Calculated properties

gaseous GaO(OH), name: hydroxooxogallium by binary-encounter-Bethe (BEB) theory on Hartree-Fock orbitals with an ωB97M-V threshold (remark: this method missed its lab check) → maximum total electron-impact ionization cross section 6.39 Å²
gaseous ZnEt2(SMe2), name: (dimethyl sulfide)diethylzinc by binary-encounter-Bethe (BEB) theory on Hartree-Fock orbitals with an ωB97M-V threshold (remark: this method missed its lab check) → maximum total electron-impact ionization cross section 23.8 Å²
gaseous GaH2(NMe2), name: (dimethylamido)dihydridogallium by binary-encounter-Bethe (BEB) theory on G0W0 levels//ωB97X-D3(BJ) (remark: this method missed its lab check) → maximum total electron-impact ionization cross section 12.5 Å²
gaseous BHMe, name: hydrido(methyl)boron by binary-encounter-Bethe (BEB) theory on Hartree-Fock orbitals with an ωB97M-V threshold (remark: this method missed its lab check) → maximum total electron-impact ionization cross section 5.60 Å²
gaseous IrMe3, name: trimethyliridium by binary-encounter-Bethe (BEB) theory on G0W0 levels//ωB97X-D3(BJ) (remark: not checked against measurements) → maximum total electron-impact ionization cross section 18.7 Å², E(σ_max) for electron-impact ionization 68 eV
gaseous AsH2Cl, name: chloroarsine by binary-encounter-Bethe (BEB) theory on Hartree-Fock orbitals with an ωB97M-V threshold (remark: this method missed its lab check) → maximum total electron-impact ionization cross section 7.82 Å²
gaseous Cu(acac)(NH3), name: (acetylacetonato)(ammine)copper by binary-encounter-Bethe (BEB) theory on G0W0 levels//ωB97X-D3(BJ) (remark: not checked against measurements) → maximum total electron-impact ionization cross section 24.5 Å², E(σ_max) for electron-impact ionization 85 eV
gaseous Ru(cod)(CO), name: carbonyl(1,5-cyclooctadiene)ruthenium by binary-encounter-Bethe (BEB) theory on G0W0 levels//ωB97X-D3(BJ) (remark: not checked against measurements) → maximum total electron-impact ionization cross section 33.3 Å², E(σ_max) for electron-impact ionization 72 eV
gaseous CH3CHF, name: 1-fluoroethyl radical by binary-encounter-Bethe (BEB) theory on G0W0 levels//ωB97X-D3(BJ) (remark: this method missed its lab check) → maximum total electron-impact ionization cross section 6.46 Å²
gaseous MoCl2(NH2), name: amidodichloromolybdenum by binary-encounter-Bethe (BEB) theory on G0W0 levels//ωB97X-D3(BJ) (remark: not checked against measurements) → maximum total electron-impact ionization cross section 15.3 Å², E(σ_max) for electron-impact ionization 70 eV
gaseous InEtCl2, name: dichloro(ethyl)indium by binary-encounter-Bethe (BEB) theory on G0W0 levels//ωB97X-D3(BJ) (remark: this method missed its lab check) → maximum total electron-impact ionization cross section 16.9 Å²
gaseous Al(acac), name: (acetylacetonato)aluminium by binary-encounter-Bethe (BEB) theory on G0W0 levels//ωB97X-D3(BJ) (remark: this method missed its lab check) → maximum total electron-impact ionization cross section 18.8 Å²
gaseous InMe2F, name: fluorodimethylindium by binary-encounter-Bethe (BEB) theory on Hartree-Fock orbitals with an ωB97M-V threshold (remark: this method missed its lab check) → maximum total electron-impact ionization cross section 10.4 Å²
gaseous CoCp(CO)(thf), name: carbonyl(cyclopentadienyl)(tetrahydrofuran)cobalt by binary-encounter-Bethe (BEB) theory on Hartree-Fock orbitals with an ωB97M-V threshold (remark: not checked against measurements; its ionization threshold is unsure; a ground state's spin is unsure) → maximum total electron-impact ionization cross section 26.8 Å², E(σ_max) for electron-impact ionization 85 eV
gaseous AsF3, name: arsenic trifluoride by binary-encounter-Bethe (BEB) theory on G0W0 levels//ωB97X-D3(BJ) (remark: this method missed its lab check) → maximum total electron-impact ionization cross section 6.44 Å²
gaseous Si(GeH3)(OMe)3, name: (germyl)trimethoxysilane by binary-encounter-Bethe (BEB) theory on Hartree-Fock orbitals with an ωB97M-V threshold (remark: this method missed its lab check) → maximum total electron-impact ionization cross section 19.0 Å²
gaseous BH3(NMe3), name: trihydrido(trimethylamine)boron by binary-encounter-Bethe (BEB) theory on Hartree-Fock orbitals with an ωB97M-V threshold (remark: this method missed its lab check) → maximum total electron-impact ionization cross section 13.5 Å²
gaseous Rh(PF3), name: (trifluorophosphine)rhodium by binary-encounter-Bethe (BEB) theory on G0W0 levels//ωB97X-D3(BJ) (remark: not checked against measurements) → maximum total electron-impact ionization cross section 13.3 Å², E(σ_max) for electron-impact ionization 90 eV
gaseous As(OEt)2, name: diethoxoarsenic by binary-encounter-Bethe (BEB) theory on G0W0 levels//ωB97X-D3(BJ) (remark: this method missed its lab check) → maximum total electron-impact ionization cross section 19.1 Å²
gaseous Sc(OEt)3, name: triethoxoscandium by binary-encounter-Bethe (BEB) theory on Hartree-Fock orbitals with an ωB97M-V threshold (remark: not checked against measurements) → maximum total electron-impact ionization cross section 23.9 Å², E(σ_max) for electron-impact ionization 82 eV
gaseous W(CO)5(SMe2), name: pentacarbonyl(dimethyl sulfide)tungsten by binary-encounter-Bethe (BEB) theory on Hartree-Fock orbitals with an ωB97M-V threshold (remark: not checked against measurements) → maximum total electron-impact ionization cross section 27.0 Å², E(σ_max) for electron-impact ionization 82 eV
gaseous Nb(O)H, name: hydridooxoniobium by binary-encounter-Bethe (BEB) theory on G0W0 levels//ωB97X-D3(BJ) (remark: not checked against measurements) → maximum total electron-impact ionization cross section 8.01 Å², E(σ_max) for electron-impact ionization 70 eV
gaseous SiH2(nPr), name: dihydrido(propyl)silicon by binary-encounter-Bethe (BEB) theory on Hartree-Fock orbitals with an ωB97M-V threshold (remark: this method missed its lab check) → maximum total electron-impact ionization cross section 12.3 Å²
gaseous SiH2F(NsBu2), name: (di-sec-butylamino)fluorosilane by binary-encounter-Bethe (BEB) theory on G0W0 levels//ωB97X-D3(BJ) (remark: this method missed its lab check) → maximum total electron-impact ionization cross section 29.9 Å²